Simulation summary

| formula | space group | theory | magnetic polarization J [T] | spin polarization at the Fermi level [%] |
|---|---|---|---|---|
| YFeCoSi2 | I-4m2 | r²SCAN | 0.035 | -11 |